Task: estimate the harmonic transition-state theory on r2SCAN+rVV10//rev-vdW-DF2 result for the elementary step SiH$_{4}$* → SiH$_{3}$* + H* on F-covered Mo(110) with 7.1 preadsorbed F atoms per nm² (slab cell with a surface area of 1.12 nm²) (remark: the same calculation in rev-vdW-DF2 missed its lab check on clean surfaces' barriers; the layer rearranges into a higher form than its reference, and a lower one may exist).
Answer: log10 of the reactive sticking probability at 300 °C, assuming no blocking by the layer 0.0